Relaxed structures from a DFT study of interstitial Ag at the 30° Shockley partial in Ge (Fd-3m)

They can include metastable forms and reference structures, such as a clean host or a free molecule. Learned potentials proposed many of the starting structures, and made any amorphous part.

The defect in the perfect supercell (AgGe576, charge -1), relaxed in r2SCAN:
577
Lattice="20.8635 -19.6703 0 20.8635 19.6703 0 0 0 16.0607" pbc="T T T"
Ge 20.865 -17.206 -0.001
Ge 23.183 -16.389 0.001
Ge 16.227 -13.931 -0.001
Ge 23.18 -13.932 -0.001
Ge 18.544 -13.112 0
Ge 25.497 -13.113 0
Ge 11.592 -10.654 -0.001
Ge 18.544 -10.655 -0.001
Ge 25.494 -10.656 -0.001
Ge 13.909 -9.835 0
Ge 20.86 -9.835 0
Ge 27.809 -9.835 0.002
Ge 13.909 -7.377 -0.001
Ge 20.86 -7.378 -0.001
Ge 27.805 -7.377 -0.001
Ge 9.276 -6.557 0.001
Ge 16.226 -6.558 0
Ge 23.176 -6.557 -0.001
Ge 30.118 -6.551 0
Ge 9.275 -4.099 -0.001
Ge 16.227 -4.101 -0.001
Ge 23.179 -4.099 -0.001
Ge 30.128 -4.093 0
Ge 37.094 -4.068 0.002
Ge 4.642 -3.276 0.001
Ge 11.592 -3.281 0.001
Ge 18.544 -3.282 0
Ge 25.495 -3.277 0
Ge 32.442 -3.264 0.001
Ge 4.639 -0.819 0
Ge 11.591 -0.824 0
Ge 18.547 -0.825 0
Ge 25.498 -0.819 -0.002
Ge 32.451 -0.807 -0.001
Ge 39.414 -0.808 -0.001
Ge 0.005 0.008 0.001
Ge 6.955 -0.002 0.001
Ge 13.909 -0.007 0.001
Ge 20.863 -0.003 0
Ge 27.815 0.003 0
Ge 34.77 0.008 0.002
Ge 13.908 2.45 0.001
Ge 6.952 2.455 -0.001
Ge 20.866 2.454 0
Ge 27.818 2.461 -0.001
Ge 34.772 2.465 0
Ge 9.269 3.271 0.001
Ge 16.231 3.255 0.008
Ge 23.182 3.277 0
Ge 30.134 3.283 -0.001
Ge 37.09 3.282 0
Ge 9.264 5.728 0
Ge 16.242 5.709 0.021
Ge 23.186 5.735 0
Ge 30.137 5.74 -0.001
Ge 11.582 6.545 0.005
Ge 18.555 6.545 0.003
Ge 25.502 6.557 0.001
Ge 32.454 6.559 0
Ge 11.563 9.003 0.001
Ge 18.563 9.003 0.023
Ge 25.505 9.015 0
Ge 13.886 9.8 0.04
Ge 20.878 9.83 0.004
Ge 27.821 9.837 0
Ge 20.896 12.289 0.022
Ge 27.824 12.294 0
Ge 16.253 13.147 0.038
Ge 23.206 13.118 0.008
Ge 23.189 15.576 0.002
Ge 18.554 16.405 0.005
Ge 13.85 12.336 0.103
Ge 19.704 -16.389 2.008
Ge 19.703 -13.932 2.007
Ge 26.654 -13.936 2.007
Ge 15.067 -13.111 2.008
Ge 22.02 -13.113 2.008
Ge 15.068 -10.654 2.006
Ge 22.019 -10.656 2.007
Ge 28.965 -10.659 2.009
Ge 10.433 -9.834 2.008
Ge 17.384 -9.835 2.007
Ge 24.335 -9.835 2.008
Ge 31.281 -9.84 2.015
Ge 10.435 -7.377 2.007
Ge 17.384 -7.378 2.006
Ge 24.333 -7.377 2.006
Ge 31.257 -7.382 2.013
Ge 12.751 -6.557 2.008
Ge 19.701 -6.558 2.007
Ge 26.648 -6.555 2.008
Ge 5.8 -4.097 2.008
Ge 12.751 -4.101 2.007
Ge 19.703 -4.101 2.007
Ge 26.653 -4.097 2.006
Ge 33.606 -4.062 2.013
Ge 8.117 -3.278 2.009
Ge 15.068 -3.282 2.008
Ge 22.02 -3.279 2.007
Ge 28.969 -3.273 2.009
Ge 35.932 -3.264 2.015
Ge 1.162 -0.817 2.007
Ge 8.115 -0.821 2.007
Ge 15.069 -0.825 2.008
Ge 22.023 -0.822 2.006
Ge 28.974 -0.815 2.006
Ge 35.931 -0.807 2.009
Ge 3.479 0.002 2.009
Ge 10.432 -0.003 2.009
Ge 17.388 -0.011 2.011
Ge 24.339 0.001 2.007
Ge 31.29 0.009 2.008
Ge 38.251 0.007 2.009
Ge 17.392 2.444 2.014
Ge 3.477 2.459 2.007
Ge 10.431 2.455 2.007
Ge 24.342 2.458 2.006
Ge 31.294 2.466 2.006
Ge 38.25 2.464 2.007
Ge 5.793 3.277 2.008
Ge 12.749 3.272 2.009
Ge 19.707 3.271 2.01
Ge 26.658 3.28 2.007
Ge 33.611 3.284 2.008
Ge 12.747 5.73 2.01
Ge 19.712 5.728 2.012
Ge 26.661 5.737 2.007
Ge 33.613 5.74 2.006
Ge 15.067 6.543 2.016
Ge 8.107 6.553 2.009
Ge 22.027 6.554 2.01
Ge 28.977 6.56 2.007
Ge 15.082 9 2.03
Ge 22.034 9.012 2.012
Ge 28.98 9.017 2.006
Ge 17.393 9.832 2.019
Ge 24.349 9.835 2.011
Ge 17.405 12.288 2.029
Ge 24.357 12.293 2.014
Ge 19.718 13.119 2.016
Ge 26.67 13.116 2.011
Ge 19.711 15.577 2.01
Ge 22.028 16.396 2.01
Ge 33.552 -6.515 2.09
Ge 20.863 -17.21 4.014
Ge 23.18 -16.391 4.016
Ge 16.226 -13.931 4.014
Ge 23.179 -13.934 4.015
Ge 18.543 -13.112 4.015
Ge 25.495 -13.114 4.015
Ge 11.592 -10.653 4.014
Ge 18.543 -10.655 4.014
Ge 25.492 -10.657 4.015
Ge 13.909 -9.834 4.015
Ge 20.859 -9.836 4.015
Ge 27.808 -9.835 4.017
Ge 13.91 -7.377 4.014
Ge 20.858 -7.379 4.013
Ge 27.801 -7.377 4.017
Ge 9.279 -6.556 4.017
Ge 16.226 -6.558 4.015
Ge 23.172 -6.557 4.014
Ge 30.113 -6.551 4.024
Ge 9.276 -4.099 4.015
Ge 16.228 -4.101 4.014
Ge 23.178 -4.1 4.013
Ge 30.128 -4.093 4.016
Ge 37.093 -4.092 4.018
Ge 4.64 -3.276 4.016
Ge 11.592 -3.279 4.016
Ge 18.545 -3.284 4.016
Ge 25.493 -3.276 4.015
Ge 32.441 -3.26 4.023
Ge 4.639 -0.819 4.015
Ge 11.592 -0.822 4.015
Ge 18.548 -0.828 4.016
Ge 25.498 -0.819 4.013
Ge 32.449 -0.804 4.016
Ge 39.41 -0.815 4.014
Ge 0.001 0.003 4.016
Ge 6.956 0 4.016
Ge 13.909 -0.004 4.016
Ge 20.864 -0.004 4.016
Ge 27.814 0.004 4.015
Ge 34.769 0.009 4.017
Ge 6.954 2.458 4.014
Ge 13.91 2.454 4.015
Ge 20.867 2.453 4.016
Ge 27.817 2.461 4.014
Ge 34.771 2.466 4.015
Ge 9.271 3.276 4.016
Ge 16.229 3.269 4.019
Ge 23.183 3.277 4.016
Ge 30.133 3.287 4.014
Ge 37.09 3.283 4.015
Ge 9.269 5.734 4.014
Ge 16.233 5.725 4.019
Ge 23.187 5.734 4.015
Ge 30.136 5.742 4.013
Ge 11.587 6.553 4.017
Ge 18.548 6.551 4.017
Ge 25.503 6.557 4.016
Ge 32.454 6.56 4.015
Ge 11.585 9.011 4.017
Ge 18.555 9.009 4.022
Ge 25.507 9.014 4.016
Ge 13.903 9.831 4.022
Ge 20.871 9.835 4.018
Ge 27.823 9.837 4.016
Ge 13.916 12.29 4.03
Ge 20.877 12.293 4.019
Ge 27.827 12.294 4.016
Ge 16.23 13.12 4.022
Ge 23.192 13.116 4.019
Ge 23.187 15.573 4.016
Ge 18.547 16.397 4.017
Ge 19.703 -16.39 6.023
Ge 19.702 -13.933 6.022
Ge 26.656 -13.935 6.021
Ge 15.067 -13.111 6.023
Ge 22.019 -13.114 6.023
Ge 15.068 -10.654 6.022
Ge 22.017 -10.657 6.022
Ge 28.97 -10.657 6.021
Ge 10.434 -9.834 6.023
Ge 17.384 -9.835 6.023
Ge 24.332 -9.835 6.022
Ge 31.287 -9.835 6.023
Ge 10.438 -7.377 6.022
Ge 17.385 -7.378 6.021
Ge 24.327 -7.378 6.02
Ge 31.286 -7.377 6.021
Ge 12.753 -6.557 6.023
Ge 19.701 -6.56 6.023
Ge 26.639 -6.554 6.021
Ge 33.602 -6.549 6.019
Ge 5.8 -4.098 6.022
Ge 12.752 -4.1 6.022
Ge 19.704 -4.103 6.022
Ge 26.651 -4.096 6.021
Ge 33.611 -4.089 6.02
Ge 8.116 -3.278 6.023
Ge 15.069 -3.281 6.023
Ge 22.02 -3.28 6.023
Ge 28.967 -3.271 6.022
Ge 35.929 -3.271 6.023
Ge 1.161 -0.818 6.022
Ge 8.115 -0.82 6.022
Ge 15.07 -0.823 6.021
Ge 22.024 -0.823 6.022
Ge 28.973 -0.814 6.021
Ge 35.931 -0.813 6.021
Ge 3.478 0.001 6.023
Ge 10.432 -0.001 6.023
Ge 17.388 -0.007 6.024
Ge 24.339 0 6.023
Ge 31.286 0.016 6.021
Ge 38.249 0.004 6.023
Ge 17.39 2.449 6.022
Ge 3.477 2.459 6.022
Ge 10.431 2.456 6.022
Ge 24.343 2.457 6.022
Ge 31.292 2.471 6.02
Ge 38.249 2.462 6.021
Ge 5.794 3.278 6.022
Ge 12.749 3.275 6.023
Ge 19.706 3.273 6.023
Ge 26.659 3.28 6.023
Ge 33.611 3.286 6.023
Ge 12.75 5.732 6.021
Ge 19.71 5.731 6.021
Ge 26.662 5.737 6.022
Ge 33.613 5.742 6.022
Ge 8.109 6.556 6.023
Ge 15.068 6.551 6.022
Ge 22.026 6.555 6.023
Ge 28.978 6.56 6.023
Ge 15.071 9.01 6.021
Ge 22.031 9.012 6.022
Ge 28.981 9.017 6.022
Ge 17.387 9.835 6.024
Ge 24.347 9.836 6.024
Ge 17.393 12.293 6.022
Ge 24.351 12.293 6.022
Ge 19.711 13.116 6.023
Ge 26.667 13.115 6.023
Ge 19.709 15.574 6.021
Ge 22.026 16.395 6.023
Ge 20.863 -17.21 8.029
Ge 23.18 -16.391 8.03
Ge 16.227 -13.931 8.029
Ge 23.179 -13.934 8.029
Ge 18.544 -13.112 8.03
Ge 25.495 -13.114 8.029
Ge 11.593 -10.653 8.03
Ge 18.543 -10.655 8.029
Ge 25.492 -10.657 8.028
Ge 13.909 -9.835 8.031
Ge 20.86 -9.836 8.031
Ge 27.807 -9.835 8.027
Ge 13.911 -7.378 8.03
Ge 20.859 -7.379 8.03
Ge 27.798 -7.377 8.022
Ge 9.279 -6.556 8.03
Ge 16.227 -6.558 8.03
Ge 23.173 -6.557 8.03
Ge 30.11 -6.551 8.018
Ge 9.276 -4.098 8.029
Ge 16.228 -4.101 8.029
Ge 23.178 -4.1 8.03
Ge 30.127 -4.093 8.027
Ge 37.094 -4.092 8.026
Ge 4.64 -3.276 8.03
Ge 11.593 -3.279 8.03
Ge 18.545 -3.284 8.03
Ge 25.494 -3.276 8.03
Ge 32.44 -3.256 8.017
Ge 4.638 -0.819 8.029
Ge 11.592 -0.822 8.029
Ge 18.548 -0.828 8.028
Ge 25.498 -0.819 8.029
Ge 32.449 -0.801 8.023
Ge 39.41 -0.815 8.028
Ge 0.001 0.003 8.03
Ge 6.955 0 8.03
Ge 13.91 -0.004 8.03
Ge 20.864 -0.004 8.03
Ge 27.814 0.004 8.031
Ge 34.769 0.009 8.028
Ge 6.954 2.458 8.029
Ge 13.91 2.454 8.028
Ge 20.867 2.453 8.028
Ge 27.818 2.461 8.03
Ge 34.772 2.466 8.028
Ge 9.271 3.276 8.03
Ge 16.229 3.269 8.028
Ge 23.183 3.277 8.03
Ge 30.133 3.286 8.031
Ge 37.089 3.283 8.03
Ge 9.269 5.734 8.028
Ge 16.232 5.727 8.024
Ge 23.187 5.734 8.028
Ge 30.137 5.741 8.03
Ge 11.587 6.553 8.028
Ge 18.548 6.551 8.029
Ge 25.503 6.557 8.03
Ge 32.454 6.56 8.031
Ge 11.586 9.011 8.026
Ge 18.555 9.009 8.024
Ge 25.507 9.014 8.028
Ge 13.904 9.83 8.025
Ge 20.87 9.835 8.029
Ge 27.823 9.837 8.03
Ge 13.917 12.289 8.001
Ge 20.876 12.293 8.025
Ge 27.827 12.294 8.028
Ge 16.231 13.12 8.025
Ge 23.192 13.116 8.029
Ge 23.187 15.573 8.028
Ge 18.548 16.397 8.028
Ge 33.544 -6.508 9.932
Ge 19.704 -16.389 10.037
Ge 19.703 -13.932 10.036
Ge 26.655 -13.935 10.035
Ge 15.067 -13.112 10.038
Ge 22.021 -13.113 10.038
Ge 15.068 -10.655 10.037
Ge 22.019 -10.656 10.037
Ge 28.965 -10.658 10.033
Ge 10.433 -9.834 10.039
Ge 17.385 -9.835 10.038
Ge 24.335 -9.835 10.037
Ge 31.282 -9.84 10.03
Ge 10.435 -7.377 10.037
Ge 17.385 -7.378 10.037
Ge 24.333 -7.378 10.036
Ge 31.254 -7.382 10.024
Ge 12.752 -6.558 10.038
Ge 19.701 -6.559 10.039
Ge 26.648 -6.555 10.035
Ge 5.801 -4.097 10.036
Ge 12.751 -4.101 10.037
Ge 19.704 -4.102 10.037
Ge 26.653 -4.097 10.036
Ge 33.605 -4.058 10.023
Ge 8.117 -3.278 10.037
Ge 15.068 -3.282 10.038
Ge 22.02 -3.28 10.038
Ge 28.969 -3.273 10.036
Ge 35.932 -3.265 10.03
Ge 1.162 -0.816 10.036
Ge 8.115 -0.821 10.036
Ge 15.069 -0.825 10.036
Ge 22.023 -0.822 10.037
Ge 28.974 -0.816 10.036
Ge 35.931 -0.808 10.034
Ge 3.479 0.002 10.037
Ge 10.432 -0.003 10.037
Ge 17.388 -0.011 10.036
Ge 24.339 0 10.038
Ge 31.289 0.009 10.035
Ge 38.25 0.006 10.036
Ge 17.391 2.444 10.031
Ge 3.476 2.459 10.036
Ge 10.43 2.454 10.036
Ge 24.342 2.458 10.037
Ge 31.294 2.466 10.036
Ge 38.25 2.463 10.036
Ge 5.793 3.277 10.037
Ge 12.748 3.271 10.036
Ge 19.707 3.271 10.036
Ge 26.658 3.28 10.039
Ge 33.612 3.283 10.038
Ge 12.748 5.729 10.033
Ge 19.712 5.728 10.032
Ge 26.661 5.737 10.037
Ge 33.614 5.74 10.037
Ge 15.067 6.543 10.03
Ge 8.108 6.554 10.036
Ge 22.027 6.554 10.037
Ge 28.977 6.56 10.039
Ge 15.081 9.002 10.018
Ge 22.033 9.012 10.032
Ge 28.98 9.016 10.037
Ge 17.394 9.831 10.031
Ge 24.349 9.836 10.037
Ge 17.404 12.286 10.018
Ge 24.357 12.294 10.031
Ge 19.717 13.119 10.03
Ge 26.671 13.116 10.036
Ge 19.711 15.577 10.033
Ge 22.029 16.396 10.037
Ge 13.836 12.345 11.917
Ge 20.865 -17.207 12.044
Ge 23.182 -16.389 12.045
Ge 16.227 -13.931 12.044
Ge 23.18 -13.932 12.044
Ge 18.544 -13.112 12.045
Ge 25.497 -13.113 12.045
Ge 11.592 -10.654 12.045
Ge 18.544 -10.655 12.044
Ge 25.494 -10.656 12.043
Ge 13.909 -9.835 12.046
Ge 20.861 -9.836 12.046
Ge 27.81 -9.835 12.043
Ge 13.91 -7.378 12.045
Ge 20.86 -7.379 12.045
Ge 27.805 -7.377 12.041
Ge 9.277 -6.557 12.046
Ge 16.227 -6.558 12.046
Ge 23.176 -6.557 12.045
Ge 30.119 -6.551 12.043
Ge 9.275 -4.1 12.044
Ge 16.227 -4.101 12.044
Ge 23.179 -4.099 12.044
Ge 30.128 -4.093 12.043
Ge 37.093 -4.068 12.044
Ge 4.643 -3.275 12.044
Ge 11.592 -3.281 12.045
Ge 18.545 -3.283 12.046
Ge 25.495 -3.277 12.045
Ge 32.443 -3.265 12.042
Ge 4.639 -0.818 12.044
Ge 11.59 -0.825 12.044
Ge 18.547 -0.826 12.044
Ge 25.499 -0.819 12.044
Ge 32.451 -0.808 12.041
Ge 39.413 -0.809 12.043
Ge 0.004 0.007 12.045
Ge 6.955 -0.001 12.045
Ge 13.908 -0.008 12.044
Ge 20.863 -0.003 12.045
Ge 27.815 0.003 12.046
Ge 34.77 0.007 12.044
Ge 13.907 2.449 12.042
Ge 6.952 2.456 12.043
Ge 20.866 2.454 12.044
Ge 27.818 2.461 12.045
Ge 34.772 2.464 12.044
Ge 9.269 3.272 12.044
Ge 16.23 3.254 12.04
Ge 23.182 3.277 12.046
Ge 30.134 3.283 12.045
Ge 37.09 3.282 12.045
Ge 9.265 5.729 12.043
Ge 16.243 5.707 12.02
Ge 23.186 5.735 12.043
Ge 30.137 5.74 12.044
Ge 11.582 6.546 12.039
Ge 18.555 6.545 12.043
Ge 25.502 6.557 12.046
Ge 32.454 6.559 12.046
Ge 11.562 9.004 12.044
Ge 18.563 9.003 12.026
Ge 25.505 9.015 12.044
Ge 13.883 9.805 12.007
Ge 20.878 9.832 12.043
Ge 27.822 9.837 12.046
Ge 20.897 12.29 12.021
Ge 27.824 12.294 12.044
Ge 16.247 13.147 12.008
Ge 23.206 13.119 12.04
Ge 23.19 15.577 12.043
Ge 18.554 16.405 12.04
Ge 33.567 -6.523 14.047
Ag 15.068 11.473 14.031
Ge 19.705 -16.388 14.053
Ge 19.704 -13.931 14.052
Ge 26.656 -13.934 14.052
Ge 15.067 -13.112 14.053
Ge 22.021 -13.112 14.053
Ge 15.068 -10.655 14.052
Ge 22.02 -10.655 14.052
Ge 28.963 -10.66 14.052
Ge 10.433 -9.834 14.053
Ge 17.385 -9.835 14.053
Ge 24.336 -9.835 14.053
Ge 31.279 -9.839 14.055
Ge 10.435 -7.377 14.053
Ge 17.385 -7.378 14.052
Ge 24.334 -7.377 14.051
Ge 31.267 -7.384 14.051
Ge 12.751 -6.558 14.053
Ge 19.702 -6.559 14.053
Ge 26.65 -6.555 14.052
Ge 5.798 -4.099 14.052
Ge 12.751 -4.1 14.052
Ge 19.704 -4.101 14.053
Ge 26.654 -4.098 14.052
Ge 33.611 -4.068 14.051
Ge 8.115 -3.281 14.053
Ge 15.068 -3.282 14.053
Ge 22.02 -3.279 14.053
Ge 28.97 -3.274 14.053
Ge 35.931 -3.262 14.055
Ge 1.168 -0.805 14.052
Ge 8.111 -0.825 14.052
Ge 15.069 -0.825 14.052
Ge 22.023 -0.822 14.052
Ge 28.975 -0.816 14.052
Ge 35.933 -0.806 14.052
Ge 3.485 0.008 14.054
Ge 10.428 -0.011 14.054
Ge 17.387 -0.008 14.054
Ge 24.339 0 14.053
Ge 31.291 0.007 14.052
Ge 38.252 0.008 14.053
Ge 10.422 2.444 14.052
Ge 17.39 2.448 14.053
Ge 3.479 2.464 14.052
Ge 24.342 2.458 14.052
Ge 31.294 2.464 14.051
Ge 38.251 2.465 14.052
Ge 5.796 3.28 14.053
Ge 12.739 3.254 14.053
Ge 19.706 3.271 14.054
Ge 26.658 3.28 14.053
Ge 33.612 3.282 14.053
Ge 12.721 5.708 14.051
Ge 19.712 5.729 14.052
Ge 26.661 5.737 14.052
Ge 33.614 5.739 14.052
Ge 15.066 6.428 14.051
Ge 8.11 6.553 14.053
Ge 22.027 6.554 14.053
Ge 28.977 6.559 14.053
Ge 15.069 8.869 14.054
Ge 22.032 9.011 14.052
Ge 28.98 9.016 14.052
Ge 17.431 9.803 14.057
Ge 24.348 9.836 14.054
Ge 17.525 12.341 14.053
Ge 24.351 12.293 14.053
Ge 26.666 13.114 14.054
Ge 19.826 13.159 14.053
Ge 19.723 15.609 14.051
Ge 22.043 16.41 14.054
